Simulation summary

Calculations on a neutral P vacancy in KBPO4F [Cc] (48-atom cell) with GW (G0W0@r²SCAN) (remark: doubtful) yield a computed widest gap in the density of states around EF of 4.265 eV.